{"formula": "Fm-3m Pd(111) on P21/m V2O5(001)", "xc": "r²SCAN+rVV10 with HSE06 band edges", "remark": "this method failed a lab check: a barrier's change between two metals on one substrate", "n-type barrier height [eV]": 0.35, "p-type barrier height [eV]": 2.48}
{"formula": "Sb(0001) on top of Re-terminated ReB₂(0001)", "xc": "r²SCAN+rVV10", "work of separation W_sep [J/m²]": 1.79, "W_ad (capped at 2γ_metal) [J/m²]": 0.60, "θ_c [deg]": 0, "separation between the metal and substrate slabs [angstrom]": 2.42}
{"formula": "Zn substituting for Ga at the NiAl(001)/GaAs(001) interface", "case": "0.78×10¹⁴ cm⁻²", "xc": "DFT (r2SCAN)", "remark": "a nearly equal site gives another shift; an idealized interface; this method failed its lab check on Si and Ge", "dopant-induced shift of the electron Schottky barrier [eV]": 0.19}
{"formula": "tetragonal InGaP₂(100) [zincblende (110)]/tetragonal CuInSe₂(110) junction", "xc": "r²SCAN+rVV10 with HSE06 band edges", "remark": "not checked against measurements", "VBM of the film relative to the substrate [eV]": -0.16, "CBM of the film relative to the substrate [eV]": 0.87}
{"formula": "Fm-3m SrF2(111) on P-6m2 WN(10-10)", "xc": "r²SCAN+rVV10", "remark": "this method missed its lab check", "film material's bulk static relative permittivity normal to the interface": 6.49, "surface-normal component of the film material's bulk electronic dielectric tensor": 2.18}
{"formula": "α-Pt₂Si(101)/CsCl-type NdZn(110) interface", "xc": "r²SCAN+rVV10", "work of separation W_sep [J/m²]": 3.09, "minimum distance across the interface d_min [angstrom]": 2.54, "contact potential difference (CPD) [eV]": 1.88}
{"formula": "orthorhombic SiS₂(010)/cubic PbSe(100) interface", "xc": "r²SCAN+rVV10", "work of separation W_sep [J/m²]": 0.23, "minimum distance across the interface d_min [angstrom]": 3.45, "interface dipole Δ [eV]": -0.11}
{"formula": "W(110) on top of LaAlO₃(10−14)", "xc": "r²SCAN+rVV10", "separation between the metal and substrate slabs [angstrom]": 1.81}